compound; space group; case; method; remark; result
Sc2Sb2SeS3Te2; -; 2D sheet; DFT-PBEsol; -; "mean distance to the nearest neighbour 2.664 Å; height between the outermost atoms 6.809 Å; lattice constant a 7.905 Å; lattice constant b 13.69 Å; mean distance from the Sc site to its first shell of neighbours 2.684 Å"
HfCu2Al; P4mm, tetragonal; same cell size and shape as TiCu2Al; DFT-PBE; -; "mean distance to the nearest neighbour 2.541 Å; mean distance from the Hf site to its 14 nearest neighbours 2.900 Å"
HZO; P-4m2, tetragonal; +2.4% biaxial strain in (001), no Poisson relaxation; DFT-PBE; -; "mean distance to the nearest neighbour 2.097 Å; shortest distance from Zr to its first shell of neighbours 2.099 Å; longest distance from Zr to its first shell of neighbours 2.099 Å"
MgSnO2; P3m1; on the lattice of MgZnO2; DFT-PBEsol; -; "mean distance to the nearest neighbour 1.954 Å; mean distance from the Sn site to its 4 nearest neighbours 2.174 Å"
ZrTaAl2; P3m1, trigonal; same cell size and shape as TiTaAl2; DFT-PBE; -; "mean distance to the nearest neighbour 2.772 Å; mean distance from the Zr site to its 12 nearest neighbours 2.999 Å"
manganese nickel nitride; Pm-3m, cubic; uniaxially strained by +1.5% along [001], zero transverse strain; DFT-PBEsol; -; "mean distance to the nearest neighbour 2.025 Å; shortest distance from Mn to its first shell of neighbours 1.865 Å; longest distance from Mn to its first shell of neighbours 1.893 Å"
Al6P2As3Sb; Cm; on the lattice of Ga6P2As3Sb; DFT-PBEsol; -; "mean distance to the nearest neighbour 2.412 Å; mean distance from the Al site to its 4 nearest neighbours 2.453 Å"
indium oxyfluoride; Fddd, orthorhombic; under +6.75% shear between [100] and [010]; DFT-PBEsol; -; "mean distance to the nearest neighbour 2.138 Å; shortest distance from F to its first shell of neighbours 2.121 Å; longest distance from F to its first shell of neighbours 2.157 Å"
trechmannite (AgAsS2); -; +2% biaxial strain in (0001), no Poisson relaxation; DFT-PBEsol; -; "mean distance to the nearest neighbour 2.347 Å; shortest distance from Ag to its first shell of neighbours 2.569 Å; longest distance from Ag to its first shell of neighbours 2.731 Å"
ZrTe2O8; -; 2D sheet; DFT-PBEsol; -; "mean distance to the nearest neighbour 1.840 Å; height between the outermost atoms 7.492 Å; lattice constant a 5.804 Å; mean distance from the Te site to its 4 nearest neighbours 1.828 Å"
TaNb2CN2; Immm, orthorhombic; +3% biaxial strain in (001), no Poisson relaxation; DFT-PBEsol; -; "mean distance to the nearest neighbour 2.204 Å; shortest distance from Ta to its first shell of neighbours 2.217 Å; longest distance from Ta to its first shell of neighbours 2.265 Å"
Sn3S2Se; Immm, orthorhombic; same cell size and shape as Pb3S2Se; DFT-PBEsol; -; "mean distance to the nearest neighbour 2.953 Å; mean distance from the Sn site to its 6 nearest neighbours 2.986 Å"
strontium titanium oxide; R3m, rhombohedral; +2.25% biaxial strain in (11-20), no Poisson relaxation; DFT-PBE; doubtful: the cells may differ in a second way, such as a distortion that only some of them made, so their differences needn't come from the stated change; "mean distance to the nearest neighbour 2.037 Å; shortest distance from O to its first shell of neighbours 1.867 Å; longest distance from O to its first shell of neighbours 2.183 Å"
MoSeTe; -; sheet; DFT-PBEsol; -; "mean distance to the nearest neighbour 2.593 Å; height between the outermost atoms 3.598 Å; lattice constant a 3.316 Å; mean distance from the Mo site to its 6 nearest neighbours 2.630 Å"
In4Ga2P3As3; Cm, monoclinic; under +1.8% shear between [001] and [010]; DFT-r2SCAN; -; "mean distance to the nearest neighbour 2.477 Å; shortest distance from Ga to its first shell of neighbours 2.376 Å; longest distance from Ga to its first shell of neighbours 2.483 Å"
TaHfN2; P3m1, trigonal; same cell size and shape as TaNbN2; DFT-r2SCAN; -; "mean distance to the nearest neighbour 2.017 Å; mean distance from the Hf site to its 4 nearest neighbours 2.066 Å"